Calculated properties

Ta₅NbRu₂ (I4/mmm, #139) by GGA-PBEsol => longitudinal speed of sound in a polycrystal 4.944 km/s, transverse speed of sound in a polycrystal 2.533 km/s, elastic Debye temperature 331.9 K
CdZn₄S₅ (R3m, #160) by Stillinger-Weber (force field) => volume 20.7 Å³ per atom